KMg4Sb3 (space group R-3m), +1% biaxial strain in the (0001) plane by HSE06 → perpendicular strain ε_⊥ along the (0001) normal -0.538 %
Ag1 Br2 Cs1 (space group No. 129) by r2SCAN+D3(BJ)+SOC → enthalpy of formation -1.39 eV atom⁻¹
Sn3Si2Ge (space group Imm2), -1.5% biaxial strain in the (001) plane by r2SCAN → wavenumber of the lowest-lying optical phonon at the Brillouin zone centre (negative if imaginary) 62.85 cm⁻¹
Nb6C3N2 (space group C2/m) by r2SCAN+SOC → volume 12.0 Å^3/atom
C3 N1 Ti3 V1 (space group No. 38) by WC → density of states N(E) averaged over approximately E_F ± 0.2 eV 0.368 states/eV per atom
Bi1 La1 O6 Sr2 (space group No. 148) by PBEsol → enthalpy of formation -2.43 eV atom⁻¹
ScNi5 (space group F-43m) by PBEsol → enthalpy of formation -0.26 eV atom⁻¹
K3 Na1 O10 Se4 (space group No. 6), at the lattice parameters of K3NaS4O10 by DSH → theoretical band gap 4.80 eV
Ge3 Si1 (space group No. 160) by r2SCAN → cell parameter a 3.965 Å, unit-cell edge length c 19.42 Å, mass density 4.635 g/cm³, average nearest-neighbour interatomic distance 2.413 Å, d_min(Si–first shell) 2.398 Å, first-shell Si bond distance (max.) 2.418 Å
Br1 Cl1 Cs2 I4 Pb2 (space group No. 38) by B3LYP (remark: doubtful: it includes the strain energy of another functional's geometry) → energy of mixing ΔE_mix (reference states: Cs2Pb2Cl5Br and Cs2Pb2I5Br, both in space group Amm2) 7.991 meV atom⁻¹
Ba2 Cu1 Mo1 N1 (space group No. 123) by PBEsol (remark: without LO-TO splitting) → top zone-centre optical mode 511 cm⁻¹
MnRuZn4 (space group P4/mmm) by WC → net magnetic moment μ 0.45 μ_B/atom